Computed values

According to HSE, Li_i-La_Hf in monoclinic HfO2 in P21/c (charge +2, spin 1, about C1 symmetry, nucleus: O with 2 Hf at 2.05 to 2.10 Å, 1 O at 2.10 Å and 1 La at 2.35 Å, 3.31 Å from the atom with the most spin) has a p contribution to the site's PAW-sphere spin magnetisation of 0.414 electrons. According to DD-r2SCAN, Ga_Si-C_O in quartz (SiO2) in P3221 (in its lowest form at each charge) (remark: not checked against measurements) has a (−/0) level relative to the valence band maximum of 5.53 eV, a shift per unit pressure of the (0/-1) defect level measured from the valence band edge, E_T − E_V of 144 meV/GPa and a d[E_C − ε(0/-1)]/dP of -15 meV/GPa.